We ran r²SCAN on tetragonal LaNb₄Ru₆Y (I4/mmm) and found that its theoretical electronic band gap is 0.00 eV.

When orthorhombic AgSn₄ (Ccce) is calculated with SevenNet-0 (machine-learned potential), the formation energy is 0.00 eV atom⁻¹.

We ran HSE06 on cubic AsIrTe (P2₁3) (in the unit cell of IrSbTe) and found that its theoretical electronic band gap is 1.44 eV.

When tetragonal Ca₄PbSe₄Te (I4/m) is calculated with PET-OMAD-S (machine-learned potential), the incompressibility is 48 GPa.

We ran OFR2 on cubic Co₃Cr (Pm3̄m) (remark: doubtful: the cell isn't fully relaxed) and found that its formation energy is 0.08 eV atom⁻¹.

When monoclinic Ge₄VW (C2/m) is calculated with BEEF-vdW, the electronic density of states near the Fermi level (within about 0.2 eV) is 0.401 states/eV per atom.

We ran PBEsol on trigonal AgAu₂Ga₂Lu (P3̄m1) and found that its lowest optical phonon frequency at Γ (imaginary shown as negative) is 42.23 cm-1.

When orthorhombic AlPtZn₂ (Pmmn) is calculated with r2SCAN+rVV10, the formation energy is -0.51 eV atom⁻¹.

We ran HSE06 on zinc-blende AsGa (+1.5% [110]/[001] shear strain) and found that its theoretical smallest valence-to-conduction band gap at the same k-point is 1.326 eV, its energy difference ΔE with respect to the unstrained lattice is 0.981 meV/atom and its τ_shear is 0.912 GPa. Experimentally, unstrained AsGa (F-43m) has a band gap of 1.4 eV (300 K).

When trigonal S₅SeSnTi₂ (P3m1) is calculated with rVV10 (remark: without LO-TO splitting), the highest optical phonon frequency at Γ is 356 cm-1.

When trigonal Al₂In₂NSb₃ (P3m1) is calculated with HSEsol, the theoretical electronic band gap is 0.00 eV.

We ran HSE06 on LaLu2Zn (P4mm) (on the lattice of LaSc2Zn) and found that its electronic density of states near the Fermi level (within about 0.2 eV) is 0.800 states/eV per atom and its average vF is 3.282 10⁵ m/s.